D022 tantalum trialuminide was studied in PET-MAD-S 1.6 (machine-learned potential), where its elastic stiffness c44 equals 106.7 GPa, its Poisson's ratio from the Hill-averaged bulk and shear moduli equals 0.187, its polycrystalline longitudinal elastic wave velocity vl equals 6.216 km s⁻¹, its vt (polycrystal) equals 3.855 km s⁻¹ and its Debye characteristic temperature from elastic data equals 506.4 K.